First-principles data

According to LAK on r2SCAN geometries, the metal with the most spin at an O vacancy (charge +1) in amorphous indium-gallium oxide (1:2 In:Ga) (remark: not checked against measurements; a learned potential made the glass; the isotropic part lacks core polarization; such forms are almost never the stable ones; some sites may ionize in a larger cell) has an isotropic ⁶⁹Ga hyperfine coupling (highest of 19 sites where that is Ga) of 4059 MHz and a scatter (1σ) of the isotropic ⁶⁹Ga hyperfine coupling (over 19 sites where that is Ga) of 857 MHz.
According to collision-limit rate theory on PBE0-D3(BJ)//ωB97X-D3(BJ), the ligand-exchange pathway from Al(CH3)2Cl + AlH3 to AlH(CH3)2 + AlH2Cl in the gas phase (remark: not checked against measurements; no saddle was found, and the real rate may be far lower; the pair may be trapped as a complex) has a log10 of an upper bound on the rate constant in cm³ molecule⁻¹ s⁻¹ (100 °C, high-pressure limit) of -10.1, a log10 of an upper bound on the rate constant in cm³ molecule⁻¹ s⁻¹ (200 °C, high-pressure limit) of -9.8, a log10 of an upper bound on the rate constant in cm³ molecule⁻¹ s⁻¹ (300 °C, high-pressure limit) of -9.7 and a log10 of an upper bound on the rate constant in cm³ molecule⁻¹ s⁻¹ (400 °C, high-pressure limit) of -9.5.
At the HSE06 hybrid DFT level, the (B_Si–P_Si) defect complex in alpha-quartz silicon(IV) oxide (charge +1, spin 1/2, about C1 symmetry, nucleus: O with 2 Si at 1.59 to 1.62 Å, 2.64 Å from the atom with the most spin) shows an isotropic ¹⁷O hyperfine coupling a of -2.92 MHz, an axial ¹⁷O hyperfine coupling b (A∥ = a + 2b) of -5.63 MHz, a quadrupole coupling eQVzz/h of ¹⁷O of -5.67 MHz, a field-gradient asymmetry η of 0.22, a net spin on the atom (in its Voronoi cell) of 0.030 electrons and a net s spin on the atom (in its PAW sphere) of 0.001 electrons.
At the r2SCAN meta-GGA level, a Ga atom (bonded to 4 O; 2.42 Å from the defect) at interstitial H (charge +1; as a hydroxyl; nearest metals Zn at 2.3 Å, Ga at 2.4 Å, Zn at 2.8 Å, Zn at 2.9 Å and Zn at 3.1 Å) in amorphous InGaZnO4 of low density (5.53 g/cm³) (remark: such values missed their lab check; a learned potential made the glass) shows a quadrupole coupling C_Q of ⁷¹Ga of 22.9 MHz and a field-gradient asymmetry η of 0.67.
According to PBEsol (partly with r2SCAN force constants) + T-matrix and Boltzmann transport, a Zn_Ga center in zinc blende gallium(III) antimonide (F-43m, No. 216) (charge -1, no free-carrier scattering, 1e20 defects/cm³) (remark: the same calculation in r2SCAN missed its lab check on dopants that give free carriers; the host's gap nearly or wholly closes in this functional) has a mean phonon-defect scattering rate from the mass change alone (0.5 THz) of 9.1e-05 ns⁻¹, a mean phonon-defect scattering rate from the mass change alone (1 THz) of 0.0025 ns⁻¹, a mean phonon-defect scattering rate from the mass change alone (1.5 THz) of 0.056 ns⁻¹, a mean phonon-defect scattering rate from the mass change alone (2 THz) of 0.073 ns⁻¹ and a mean phonon-defect scattering rate from the mass change alone (3 THz) of 0.011 ns⁻¹.
According to r2SCAN meta-GGA, a regular Si-Si bond site in the near-interface region of SiO2 on (001)-oriented Si0.75Ge0.25 pseudomorphically strained to Si (1.6 Å into the Si0.75Ge0.25 from interface 1, total charge 0, reaction: Si-Si + H2 → Si-H + H-Si) (remark: one path at one site in one model; the reactants have a lower arrangement; not checked against measurements) has an energy of the initial state relative to the neutral site alone and H2 in the gas of 0.81 eV.
According to HSE06 ΔSCF on r2SCAN+rVV10 geometries, an N atom (bonded to 2 C and Hf, and to Si of the surface; one of 3 alike) of intact adsorbed Hf(NMe2)4 on clean (0001) surface of β-Si3N4 (coverage 0.67 per nm²) (remark: not checked against measurements; the surface is metastable, as it has a lower form; partly dissociated, with a bond stretched by over 18%) has a core-level N 1s binding-energy shift (relative to N bonded to 2 C and Hf in gaseous Hf(NMe2)4) of 1.71 eV.
According to RPBE, the coincidence interface of Ru(0001) with Si-terminated 3C-SiC(111) (matched at 4:3 surface cells, rotated by 30°, SiC strained by 1.4% and 1.4%) (remark: not checked against measurements; an idealized interface) has a work of cleaving inside the Ru, leaving its interfacial layer attached of 4.51 J/m².